Calculated properties

crystal  system  theory  remark  initial-state O 1s binding-energy shift (relative to its element's mean in the defect-free film) [eV]  initial-state O 1s binding-energy shift (relative to the same atom without the defect) [eV]
a-InGaZnO (In:Ga:Zn = 3:2:1)  O atom (bonded to 4 In; 3.26 Å from the defect) at an O vacancy (charge 0; the missing O was bonded to 2 In, 1 Ga and 1 Zn; nearest metals Zn at 1.7 Å, Ga at 1.7 Å, In at 2.6 Å, In at 3.0 Å and In at 3.7 Å)  r2SCAN meta-GGA  not checked against measurements; a learned potential made the glass; with the core hole its sign may differ  -0.42  0.03